{"compound": "C15 KBi2", "system": "after r2SCAN structural relaxation", "method": "LAK", "remark": "without dispersion, so weakly bound layers or chains may lie too far apart", "product ρλ of resistivity and mean free path (constant mean free path) [×10⁻¹⁶ Ω m²]": 14.2}
{"compound": "hexagonal magnesium nickel silicide (MgNi6Si6)", "space_group": "P6/mmm, No. 191", "system": "after r2SCAN structural relaxation", "method": "r²SCAN", "product ρλ of resistivity and mean free path (constant mean free path, along a) [×10⁻¹⁶ Ω m²]": 23.7, "product ρλ of resistivity and mean free path (constant mean free path, along c) [×10⁻¹⁶ Ω m²]": 8.42, "product ρλ of resistivity and mean free path (constant mean free path, from the conductivity's mean over directions) [×10⁻¹⁶ Ω m²]": 14.8}
{"compound": "AlB2-type TaB2", "space_group": "P6/mmm, No. 191", "system": "after r2SCAN structural relaxation", "method": "r²SCAN", "product ρλ of resistivity and mean free path (constant mean free path, along a) [×10⁻¹⁶ Ω m²]": 5.85, "product ρλ of resistivity and mean free path (constant mean free path, along c) [×10⁻¹⁶ Ω m²]": 5.55, "product ρλ of resistivity and mean free path (constant mean free path, from the conductivity's mean over directions) [×10⁻¹⁶ Ω m²]": 5.75}
{"compound": "orthorhombic nickel arsenide (NiAs2)", "space_group": "Pbca, No. 61", "system": "relaxed using the r2SCAN functional, a the shortest axis and c the longest", "method": "HSE06", "product ρλ of resistivity and mean free path (constant mean free path, along a) [×10⁻¹⁶ Ω m²]": 80.3, "product ρλ of resistivity and mean free path (constant mean free path, along b) [×10⁻¹⁶ Ω m²]": 70.8, "product ρλ of resistivity and mean free path (constant mean free path, along c) [×10⁻¹⁶ Ω m²]": 57.9, "product ρλ of resistivity and mean free path (constant mean free path, from the conductivity's mean over directions) [×10⁻¹⁶ Ω m²]": 68.4}
{"compound": "L12 ZrPt3", "system": "after r2SCAN structural relaxation", "method": "r²SCAN", "product ρλ of resistivity and mean free path (constant mean free path) [×10⁻¹⁶ Ω m²]": 62.2}
{"compound": "tetragonal RhPb2 intermetallic", "space_group": "I4/mcm, No. 140", "system": "after r2SCAN structural relaxation", "method": "HSE06", "product ρλ of resistivity and mean free path (constant mean free path, along a) [×10⁻¹⁶ Ω m²]": 13.9, "product ρλ of resistivity and mean free path (constant mean free path, along c) [×10⁻¹⁶ Ω m²]": 20.6, "product ρλ of resistivity and mean free path (constant mean free path, from the conductivity's mean over directions) [×10⁻¹⁶ Ω m²]": 15.6}
{"compound": "NaCl-type YS", "system": "after r2SCAN structural relaxation", "method": "r2SCAN + SOC", "product ρλ of resistivity and mean free path (constant mean free path) [×10⁻¹⁶ Ω m²]": 10.0}
{"compound": "orthorhombic hafnium antimonide (HfSb)", "space_group": "Cmcm, No. 63", "system": "relaxed using the r2SCAN functional, a the shortest axis and c the longest", "method": "r2SCAN + SOC", "product ρλ of resistivity and mean free path (constant mean free path, along a) [×10⁻¹⁶ Ω m²]": 26.1, "product ρλ of resistivity and mean free path (constant mean free path, along b) [×10⁻¹⁶ Ω m²]": 30.7, "product ρλ of resistivity and mean free path (constant mean free path, along c) [×10⁻¹⁶ Ω m²]": 36.0, "product ρλ of resistivity and mean free path (constant mean free path, from the conductivity's mean over directions) [×10⁻¹⁶ Ω m²]": 30.4}